First-principles data

With r²SCAN, we obtain for CaMgGa6 (Pmm2) a maximum ρλ over the transport axes of 27.5 ×10⁻¹⁶ Ω m².
Calculations on Ba2ZnZrSe5 (No. 36) with r2SCAN+rVV10 yield a splitting of the top two valence bands of 0.00 eV.